Simulation summary

Task: estimate the r²SCAN+rVV10 result for Mo(C6H6)2 adsorbed on a full inhibitor layer of butanethiol (bound by BuSH → C4H9* + S* + ½ H2; 2.7 per nm²), less one molecule per cell, on clean W(110) surface (1.48 nm² of surface per supercell) (remark: the inhibitors move aside, over an unknown barrier).
Answer: nearest-neighbour distance from the molecule's Mo to inhibitor S 2.47 Å, shortest molybdenum–tungsten distance, from the molecule to the surface 2.47 Å, h(Mo) of the precursor above the uppermost heavy atom of the unperturbed layer -2.5 Å and Bader net charge of the adsorbate -0.63 e